According to HSE06 ΔSCF on r²SCAN+rVV10 geometries, a surface Zn atom (bonded to O and 2 F, and to N of the adsorbate; 0.2 Å below the adsorbate-free surface's top heavy atom) beside intact adsorbed pyridine on fluorinated wurtzite ZnO(10-10), with 11.9 F per nm² (coverage 0.75 per nm²) (remark: its lab check passed, but had no case like this; the surface is metastable, as it has a lower form; a bond of the surface opens) has a ΔBE(Zn 2p3/2) vs. the substrate peak of 0.42 eV.